Simulation summary

amorphous SiCN:H with a hydrogen content of 39 at.% (simulation cell Si₃₆N₂₂C₂₈H₅₄), reaction Si-CH3 + H2O → Si-OH + CH4 of one molecule with one Si-CH3 bond, at one 1.87 Å bond picked as typical, with the attacked Si bonded to 1 H and 3 C, and the leaving C to 3 H and 1 Si at angles of 105°, 113° and 114° to the bond, with the molecule beside it, before it reacts
functional: r2SCAN+rVV10
remark: the glass is a bond-switching model
distance between the attacked Si and the leaving C: 1.87 Å
distance between the attacked Si and the O of the molecule: 6.06 Å
separation of the migrating hydrogen from the molecule-derived oxygen: 0.98 Å
internuclear distance r from the migrating H to the leaving-group C: 4.52 Å

hydrogenated amorphous silicon carbide (SiC:H) with 42% H (modelled as Si40C44H60), reaction Si-C + HF → Si-F + H-C of one molecule with one Si-C bond, at one 1.89 Å bond picked as typical, with the attacked Si bonded to 4 C, and the leaving C to 2 H and 2 Si at angles of 105°, 107° and 115° to the bond, with the molecule beside it, before it reacts
functional: r2SCAN+rVV10
remark: the glass is a bond-switching model
distance between the attacked Si and the leaving C: 1.90 Å
distance between the attacked Si and the F of the molecule: 4.55 Å
separation of the migrating hydrogen from the molecule-derived fluorine: 0.95 Å
internuclear distance r from the migrating H to the leaving-group C: 2.00 Å

amorphous Si₂₈B₂₄N₅₄C₈H₁₀ cell representing SiBCN with 8 at.% H, reaction Si-C + H2O → Si-OH + H-C of one molecule with one Si-C bond, at one 1.81 Å bond picked as typical, with the attacked Si bonded to 2 N and 2 C, and the leaving C to 2 B and 2 Si at angles of 81°, 104° and 132° to the bond, in the product
functional: r2SCAN+rVV10
remark: the glass is a bond-switching model; other bonds change too; the attacked bond doesn't fully break
distance between the attacked Si and the leaving C: 2.02 Å
distance between the attacked Si and the O of the molecule: 1.78 Å
separation of the migrating hydrogen from the molecule-derived oxygen: 2.00 Å
internuclear distance r from the migrating H to the leaving-group C: 1.10 Å

OSG (SiCOH) with one methyl group per Si atom (modeled as Si₂₂C₂₂O₃₃H₆₆), reaction Si-CH3 + HCl → Si-Cl + CH4 of one molecule with one Si-CH3 bond, at one 1.84 Å bond picked as typical, with the attacked Si bonded to 3 O and 1 C, and the leaving C to 3 H and 1 Si at angles of 109°, 112° and 112° to the bond, with the molecule beside it, before it reacts
functional: r2SCAN+rVV10
remark: the glass is a bond-switching model
distance between the attacked Si and the leaving C: 1.84 Å
distance between the attacked Si and the Cl of the molecule: 5.96 Å
separation of the migrating hydrogen from the molecule-derived chlorine: 1.31 Å
internuclear distance r from the migrating H to the leaving-group C: 5.32 Å

methyl-terminated OSG (SiCOH) with Me/Si ≈ 0.67 (Si₂₇C₁₈O₄₅H₅₄ cell), reaction Si-CH3 + HCl → Si-Cl + CH4 of one molecule with one Si-CH3 bond, at one 1.84 Å bond picked as typical, with the attacked Si bonded to 3 O and 1 C, and the leaving C to 3 H and 1 Si at angles of 107°, 112° and 113° to the bond, with the molecule beside it, before it reacts
functional: r2SCAN+rVV10
remark: the glass is a bond-switching model
distance between the attacked Si and the leaving C: 1.83 Å
distance between the attacked Si and the Cl of the molecule: 3.90 Å
separation of the migrating hydrogen from the molecule-derived chlorine: 1.30 Å
internuclear distance r from the migrating H to the leaving-group C: 3.37 Å